First-principles data

Crystal, Space group, Case, Method, Remark, Result, observed
CoAgSn2, P-3m1, -, PBE, -, average volume per atom 21 Å³/atom, -
As2Te3, -, freestanding sheet, r2SCAN+D3(BJ), -, average in-plane Young's modulus of the sheet 38.07 N/m, -
Ag4Cr3AlO8, "C2/m, No. 12", -, r2SCAN, -, maximum spin magnetic moment on a single atom 2.870 μ_B, -
InGaS2, -, "sheet, +0.5% uniaxial strain along a shortest lattice vector", PBE0@PBE, -, theoretical band gap 3.3 eV, -
Zn2SnGeO6, "R3, No. 146", -, GW (G0W0@PBE), -, theoretical minimum vertical band gap 3.291 eV, -
Hg4TeSe3, P-43m, +3% biaxial strain in the (001) plane, PBEsol, -, energy relative to the unstrained structure 5.700 meV atom⁻¹; mean in-plane stress σ∥ (positive = tensile) 1.047 GPa, -
Sc2TaVO8, I-4, -, PBEsol, -, hole conductivity effective mass (directional harmonic mean) 2.017 m0, -
Bi2S3, -, freestanding sheet, WC, -, E_vac − E_VBM 6.4 eV, -
ferroelectric LiNbO3, "R3c, No. 161", -, PW91, -, theoretical band gap 3.3 eV, band gap = 4.0 eV (approximate value)
PbSiCSn, "R3m, No. 160", at 1.5 GPa, LDA, -, theoretical band gap 0.0 eV, -
PdTiMoSe6, -, freestanding sheet, r2SCAN, doubtful, workfunction 5.5 eV, -
TiSiC2, "P3m1, No. 156", -, PBEsol, -, ΔEf -0.1 eV/atom, -
Ni3Cu3Sn2, "R3m, No. 160", at 3 GPa, PET-OMat-S (machine-learned potential), -, average volume per atom 13 Å³/atom, -
baddeleyite-type TiO2, "P2_1/c, No. 14", -, HSEsol, -, theoretical band gap 3.6 eV, TiO2 (phase not stated): band gap = 3.2 eV (bulk)
Zr4CP4, "I4/mmm, No. 139", -, PBEsol, -, average volume per atom 24 Å³/atom, -
Ba2AlTaO6, "Fm-3m, No. 225", -, GW (G0W0@PBEsol), -, theoretical band gap 5.3 eV, -
Rb2SeCl3I3, R3m, at 2 GPa, PBEsol, -, theoretical band gap 1.0 eV, -
Cd2ZrTiO6, P4/mmm, -, PBEsol, doubtful, N(E) within ~0.2 eV of EF 0.047 states/eV per atom, -
ordered Ta0.5Nb0.5Bi, "Imm2, No. 44", -, LDA, -, ΔEf 0.5 eV/atom, -
Sn2GeSiO8, "Cmm2, No. 35", (010) plane strained biaxially by -1.2%, SevenNet-0 (machine-learned potential), -, average volume per atom 10 Å³/atom, -
HfSiO4, "P-42_1m, No. 113", at 5 GPa, HSE06, -, theoretical minimum vertical band gap 4.875 eV, -
CuSbBr4, P2/m, -, HSE03, -, theoretical band gap 1.6 eV, -
InSb3Te6, -, sheet, HSE06@PBE, doubtful, E_vac − E_VBM 5.0 eV, -
BaAl4, "I4/mmm, No. 139", at 8 GPa, PET-MAD-S 1.6 (machine-learned potential), -, average volume per atom 21 Å³/atom, -
Mn6ZnSnC2, "P4/mmm, No. 123", uniaxially strained by +1.2% along [100], PBEsol, -, cell length c 7.620 angstrom; ρ_calc 7.969 g/cc; average distance from each atom to its closest neighbor 2.065 angstrom; minimum first-shell coordination distance d_min of C 1.893 angstrom; longest C bond length in the first coordination shell 1.932 angstrom; mean transverse normal strain -0.246 %, -
SrBi2TiO6, "R32, No. 155", -, AM05, -, theoretical minimum vertical band gap 0.822 eV, -
Ga2AlBAs4, "P3m1, No. 156", -, GFN1-xTB (tight binding), without LO-TO splitting, highest phonon wavenumber at q = 0 (without LO–TO splitting) 598 cm^-1, -
Li2AgSb, "Cmcm, No. 63", -, LDA, without LO-TO splitting, highest phonon wavenumber at q = 0 (without LO–TO splitting) 415 cm^-1, -
Li5MoNAs2, "P4/mmm, No. 123", -, PBEsol, -, ρ_calc 4.123 g/cc; average distance from each atom to its closest neighbor 2.202 angstrom; unit-cell edge length a 5.473 angstrom; cell length c 3.959 angstrom; mean distance between the molybdenum site and the 2 closest atoms 1.980 angstrom, -
ordered HgS0.75Se0.25, "P3m1, No. 156", -, PBEsol, -, C44 12.70 GPa; Poisson's ratio (Voigt–Reuss–Hill average) 0.379; longitudinal sound speed in the polycrystalline material 3.161 km/s; transverse elastic wave velocity in the polycrystal 1.396 km/s; θD^el 157.9 K, -
Sb5Sn, R32, -, LDA, -, average volume per atom 27 Å³/atom, -
ScNbH2, "Pmmm, No. 47", (100) plane strained biaxially by +2.4%, PBE, -, longest Sc bond length in the first coordination shell 2.047 angstrom; strain perpendicular to the (100) plane -1.211 %, -